First-principles data

| Compound | Space group | Method | Result |
|---|---|---|---|
| Zn2AuAg2 | Immm, No. 71 | r2SCAN | unscreened Drude plasma energy 7.90 eV; lowest unscreened intraband plasma energy over electric-field directions 7.04 eV; Q_LSP (−ε′/ε″) at 633 nm 1.3; total solar absorptance of an opaque surface 21 %; VLT (10 nm film) 28 %; hyperbolic bandwidth 0.00 eV |
| Al5Pd2TiHf2 | P4/mbm, No. 127 | r2SCAN | resistivity–mean free path product along the worst axis 23.3 ×10⁻¹⁶ Ω m² |
| Cu3PtY2 | Pmm2, No. 25 | r2SCAN | volume per atom 18.8 Å³ per atom |
| IrCoBiO6 | P4_2nm, No. 102 | r2SCAN+U | abs(m_spin) on Co (SOC) 2.55 μB; abs(m_spin) on Ir (SOC) 0.66 μB |